Calculated properties

Q: What does ωB97X-V give for the gas-phase ligand-exchange TS for WOF4 + Zn(C2H5)2 → WO(C2H5)F3 + Zn(C2H5)F (singlet PES)?
A: The magnitude of the imaginary frequency is 77 cm-1, the F-Zn distance (additional bond between the two reactants) is 2.22 Å, the F-Zn Mayer bond order (additional bond between the two reactants) is 0.17 and the total Hirshfeld charge on the first reactant's atoms is -0.20 e.

Task: estimate the ωB97X-D3(BJ) result for the transition state of the gas-phase silylation Pt(CH3)2(cod) + Si2H6 → Pt(SiH3)(CH3)(cod) + SiH3CH3 (singlet path, step 1 of 2; cod: 1,5-cyclooctadiene).
Answer: magnitude of the imaginary frequency 171 cm-1, Pt-Si distance (additional bond between the two reactants) 2.87 Å, Pt-Si Mayer bond order (additional bond between the two reactants) 0.20 and total Hirshfeld charge on the first reactant's atoms 0.15 e

Task: estimate the ωB97X-D3(BJ) result for the transition state (TS) of HfCl4(g) + Si(NH2)4(g) → Hf(NH2)Cl3(g) + SiCl(NH2)3(g) (singlet path; second reactant: a molecular model of an amino group; surface modeled: silicon nitride) (remark: another of the model's groups binds in the highest saddle, which may lie too low).
Answer: magnitude of the imaginary frequency 100 cm-1, Hf-N distance (additional bond between the two reactants) 2.30 Å, Hf-N Mayer bond order (additional bond between the two reactants) 0.52 and total Hirshfeld charge on the first reactant's atoms -0.23 e

Q: What does ωB97X-D3(BJ) give for the transition state of the gas-phase reaction CH3CH2OH + cyclo[OSiH2OSiH2] → CH3CH2OSiH2OSiH2OH (singlet path; second reactant: a molecular model of a siloxane ring of two Si; surface modeled: silica)?
A: The magnitude of the imaginary frequency is 458 cm-1 and the total Hirshfeld charge on the first reactant's atoms is 0.27 e.

Task: estimate the ωB97X-D3(BJ) result for the transition state of the gas-phase protolysis RuCp2 + HCl → RuCpCl + CpH (singlet path).
Answer: magnitude of the imaginary frequency 409 cm-1 and total Hirshfeld charge on the first reactant's atoms 0.52 e

Task: estimate the ωB97X-D3(BJ) result for the transition state of the gas-phase ligand exchange Rh(cod)Cp + Al(CH3)3 → Rh(CH3)(cod) + Al(CH3)2Cp (singlet path, step 1 of 2; cod: 1,5-cyclooctadiene).
Answer: magnitude of the imaginary frequency 120 cm-1 and total Hirshfeld charge on the first reactant's atoms 0.26 e

Task: estimate the ωB97X-D3(BJ) result for the TS for gas-phase protolytic ligand exchange between NbCl5 and CH3CH(CH3)OH forming Nb(CH3CH(CH3)O)Cl4 with release of HCl (singlet PES).
Answer: magnitude of the imaginary frequency 787 cm-1 and total Hirshfeld charge on the first reactant's atoms -0.05 e

Task: estimate the ωB97X-D3(BJ) result for the transition state of the gas-phase ligand exchange MoO2F2 + AlH3 → MoH(O)2F + AlH2F (singlet path, step 2 of 2).
Answer: magnitude of the imaginary frequency 211 cm-1 and total Hirshfeld charge on the first reactant's atoms -0.15 e

Q: What does ωB97X-D3(BJ) give for the transition state of the gas-phase reaction NH3 + SiH(NH2)3 → H2 + Si(NH2)4 (singlet path; second reactant: a molecular model of a hydride on nitride; surface modeled: silicon nitride)?
A: The magnitude of the imaginary frequency is 1288 cm-1, the H-Si distance (additional bond between the two reactants) is 1.96 Å, the H-Si Mayer bond order (additional bond between the two reactants) is 0.17 and the total Hirshfeld charge on the first reactant's atoms is 0.15 e.

Q: What does ωB97X-D3(BJ) give for the abstraction saddle point of the gas-phase reaction Al(CH3)3 + OH → Al(CH2)(CH3)2 + H2O (via the spin-doublet route)?
A: The magnitude of the imaginary frequency is 1184 cm-1, the Al-O distance (additional bond between the two reactants) is 1.90 Å, the Al-O Mayer bond order (additional bond between the two reactants) is 0.65, the total Hirshfeld charge on the first reactant's atoms is 0.10 e and the net spin population on the first reactant's atoms is 0.94.

Q: What does ωB97X-D3(BJ) give for the transition state of the gas-phase abstraction MoH2Cp2 + NH2 → MoHCp2 + NH3 (via the spin-doublet route)?
A: The magnitude of the imaginary frequency is 142 cm-1, the total Hirshfeld charge on the first reactant's atoms is 0.05 e and the net spin population on the first reactant's atoms is 0.15.

Task: estimate the ωB97X-D3(BJ) result for the first-order saddle point along the gas-phase silylation pathway from NbF5 + SiH2Cl2 to Nb(SiHCl2)F4 + HF (singlet PES).
Answer: magnitude of the imaginary frequency 619 cm-1, Nb-H distance (additional bond between the two reactants) 2.12 Å, Nb-H Mayer bond order (additional bond between the two reactants) 0.13, Nb-Cl distance (additional bond between the two reactants) 2.75 Å, Nb-Cl Mayer bond order (additional bond between the two reactants) 0.36 and total Hirshfeld charge on the first reactant's atoms -0.14 e

Task: estimate the ωB97X-D3(BJ) result for the transition state of the gas-phase silylation BBr3 + SiH4 → BBr2SiH3 + HBr (singlet path).
Answer: magnitude of the imaginary frequency 701 cm-1, B-H distance (additional bond between the two reactants) 1.44 Å, B-H Mayer bond order (additional bond between the two reactants) 0.23 and total Hirshfeld charge on the first reactant's atoms -0.14 e

Task: estimate the ωB97X-D3(BJ) result for the transition state of the gas-phase silylation Ru(CH3)Cp(CO)2 + Si2H6 → Ru(SiH3)Cp(CO)2 + SiH3CH3 (singlet PES).
Answer: magnitude of the imaginary frequency 126 cm-1, Ru-Si distance (additional bond between the two reactants) 2.47 Å, Ru-Si Mayer bond order (additional bond between the two reactants) 0.55 and total Hirshfeld charge on the first reactant's atoms 0.14 e

Q: What does ωB97X-D3(BJ) give for the transition state of the gas-phase ligand exchange SiCl4 + SiH2Cl2 → SiHCl3 + SiHCl3 (singlet PES)?
A: The magnitude of the imaginary frequency is 148 cm-1, the Si-Si distance (additional bond between the two reactants) is 2.96 Å, the Si-Si Mayer bond order (additional bond between the two reactants) is 0.14 and the total Hirshfeld charge on the first reactant's atoms is 0.03 e.

Q: What does ωB97X-D3(BJ) give for the transition state (TS) of WCl5(g) + Si(OH)(OSiH3)3(g) → W(OH)Cl4(g) + SiCl(OSiH3)3(g) (doublet path; second reactant: a molecular model of a lone silanol; surface modeled: silica)?
A: The magnitude of the imaginary frequency is 67 cm-1, the total Hirshfeld charge on the first reactant's atoms is 0.03 e and the net spin population on the first reactant's atoms is 0.99.

Task: estimate the ωB97X-D3(BJ) result for the first-order saddle point along the gas-phase silylation pathway from TaCl5 + Si2Cl6 to Ta(SiCl3)Cl4 + SiCl4 (singlet PES).
Answer: magnitude of the imaginary frequency 142 cm-1, Ta-Cl distance (additional bond between the two reactants) 2.58 Å, Ta-Cl Mayer bond order (additional bond between the two reactants) 0.50 and total Hirshfeld charge on the first reactant's atoms 0.15 e

Task: estimate the ωB97X-D3(BJ) result for the transition state of the gas-phase silylation Ru(Me-amd)2(CO)2 + SiH4 → Ru(Me-amd)(SiH3)(CO)2 + HMe-amd (singlet path; HMe-amd: N,N'-dimethylacetamidine, Me-amd: N,N'-dimethylacetamidinate).
Answer: magnitude of the imaginary frequency 109 cm-1, Ru-H distance (additional bond between the two reactants) 1.68 Å, Ru-H Mayer bond order (additional bond between the two reactants) 0.40 and total Hirshfeld charge on the first reactant's atoms 0.04 e

Q: What does ωB97X-D3(BJ) give for the transition state of the gas-phase silylation Rh(hfac)(CO)2 + SiH4 → Rh(SiH3)(CO)2 + Hhfac (singlet path; Hhfac: hexafluoroacetylacetone (enol), hfac: hexafluoroacetylacetonate)?
A: The magnitude of the imaginary frequency is 75 cm-1, the Rh-H distance (additional bond between the two reactants) is 1.51 Å, the Rh-H Mayer bond order (additional bond between the two reactants) is 0.79 and the total Hirshfeld charge on the first reactant's atoms is 0.04 e.

Task: estimate the ωB97X-D3(BJ) result for the abstraction saddle point of the gas-phase reaction ZrCl4 + SiH3 → ZrCl3 + SiH3Cl (via the spin-doublet route).
Answer: magnitude of the imaginary frequency 122 cm-1, Zr-Si distance (additional bond between the two reactants) 2.81 Å, Zr-Si Mayer bond order (additional bond between the two reactants) 0.53, total Hirshfeld charge on the first reactant's atoms -0.12 e and net spin population on the first reactant's atoms 0.63

Q: What does ωB97X-D3(BJ) give for the transition state of the gas-phase ligand exchange Si(CH3)4 + BH3 → SiH(CH3)3 + BH2CH3 (singlet path)?
A: The magnitude of the imaginary frequency is 199 cm-1, the Si-B distance (additional bond between the two reactants) is 2.36 Å, the Si-B Mayer bond order (additional bond between the two reactants) is 0.27 and the total Hirshfeld charge on the first reactant's atoms is 0.25 e.

Task: estimate the ωB97X-D3(BJ) result for the transition state of the gas-phase silylation Ir(acac)(cod) + Si2H6 → Ir(SiH3)(cod) + SiH3OC(CH3)(CHC(CH3)(O)) (singlet path, step 1 of 2; acac: acetylacetonate, cod: 1,5-cyclooctadiene).
Answer: magnitude of the imaginary frequency 151 cm-1, Ir-Si distance (additional bond between the two reactants) 3.04 Å, Ir-Si Mayer bond order (additional bond between the two reactants) 0.13 and total Hirshfeld charge on the first reactant's atoms 0.13 e

Task: estimate the ωB97X-D3(BJ) result for the transition state of the gas-phase reaction Hf(CH3)2Cp2 + SiH3NHSiH3 → Hf(N(SiH3)2)(CH3)Cp2 + CH4 (singlet path; second reactant: a molecular model of an imide bridge; surface modeled: silicon nitride).
Answer: magnitude of the imaginary frequency 1129 cm-1, Hf-H distance (additional bond between the two reactants) 2.15 Å, Hf-H Mayer bond order (additional bond between the two reactants) 0.19 and total Hirshfeld charge on the first reactant's atoms 0.12 e

Q: What does ωB97X-D3(BJ) give for the transition state of the gas-phase insertion SiH2I2 + SiCl2 → SiH2ISiCl2I (singlet path)?
A: The magnitude of the imaginary frequency is 178 cm-1 and the total Hirshfeld charge on the first reactant's atoms is 0.05 e.